(-111)-oriented monoclinic HfO₂ after surface hydroxylation (2.3 × 10¹⁴ terminal and 2.3 × 10¹⁴ bridging OH groups/cm²), surface O atom (bonded to 3 Hf, and to Hf of the adsorbate; 1.1 Å below the adsorbate-free surface's top heavy atom) beside intact adsorbed Hf(NMe2)4, adsorbed at an areal density of 0.76/nm² | HSE06 ΔSCF on r2SCAN+rVV10 geometries (remark: its lab check passed, but had no case like this; at best metastable, as a reacted form is lower) | O 1s binding energy (referenced to the vacuum level of the adsorbate-free surface, calibrated to one measured line) 535.19 eV | O 1s relative binding energy (substrate line set to zero) -0.01 eV
clean Ir(111) surface, O atom (bonded to H and C, and to Ir of the surface) of intact adsorbed EtOH, adsorbed at an areal density of 0.98/nm² | PBEsol ΔSCF on r2SCAN+rVV10 geometries | binding energy of the O 1s photoemission line (zero at the Fermi level, calibrated using one measured line) 532.66 eV
SiO₂/4H-SiC(1-100) interface, mean line of the regular O atoms inside the amorphous SiO2 in a stack | r2SCAN ΔSCF on HSE06 geometries (remark: one small model of the interface) | XPS binding energy of O 1s with respect to the valence band edge of 4H-SiC, calibrated to a single experimental line 531.18 eV
clean Ru(0001) surface, O atom (in OH; bonded to H, and to 3 Ru of the surface) of reacted MeSO3H (split into CH3O2S (on Ru) and OH (on Ru)), adsorbed at an areal density of 0.99/nm² | RPBE ΔSCF on r2SCAN+rVV10 geometries (remark: its lab check passed, but had no case like this; other products may be lower) | binding energy of the O 1s photoemission line (zero at the Fermi level, calibrated using one measured line) 531.41 eV
clean RuAl(110) slab, O atom (in C4H10AlO; bonded to C and Al, and to Al of the surface) of reacted AlMe2(OiPr) (split into C4H10AlO (on Al and Ru) and CH3 (on Ru)), adsorbed at an areal density of 1.00/nm² | PBEsol ΔSCF on r2SCAN+rVV10 geometries (remark: its lab check passed, but had no case like this; other products may be lower) | binding energy of the O 1s photoemission line (zero at the Fermi level, calibrated using one measured line) 531.63 eV
bare α-Al2O3(0001), surface O atom (bonded to 3 Al, and to Ti of the adsorbate; 0.1 Å below the adsorbate-free surface's top heavy atom; O-Al 1.82 to 2.07 Å, O-adsorbate Ti 1.96 Å; one of 2 alike) beside intact adsorbed TiCl4, coverage 0.73 per nm² | PBEsol ΔSCF on r2SCAN+rVV10 geometries (remark: its lab check passed, but had no case like this; partly dissociated, with a bond stretched by over 18%) | O 1s binding energy (referenced to the vacuum level of the adsorbate-free surface, calibrated to one measured line) 536.46 eV | O 1s relative binding energy (substrate line set to zero) 1.00 eV
pristine (-111) facet of m-ZrO₂, surface O atom (bonded to 2 Zr, and to Hf of the adsorbate; 0.1 Å above the adsorbate-free surface's top heavy atom) beside intact adsorbed Hf(NEtMe)4, adsorbed at an areal density of 0.75/nm² | PBEsol ΔSCF on r2SCAN+rVV10 geometries (remark: its lab check passed, but had no case like this) | O 1s binding energy (referenced to the vacuum level of the adsorbate-free surface, calibrated to one measured line) 534.77 eV | O 1s relative binding energy (substrate line set to zero) -0.57 eV
OH- and H-passivated Si(100)-2×1 (one of each per dimer, OH lining one side of the row and H the other), surface O atom (bonded to Si, and to Zr of the adsorbate; level with the adsorbate-free surface's top heavy atom) beside reacted Zr(NMe2)4 (turned into C8H25N4Zr (with H from the slab, on O)), adsorbed at an areal density of 0.85/nm² | HSE06 ΔSCF on r2SCAN+rVV10 geometries (remark: its lab check passed, but had no case like this; other products may be lower) | O 1s binding energy (referenced to the vacuum level of the adsorbate-free surface, calibrated to one measured line) 534.88 eV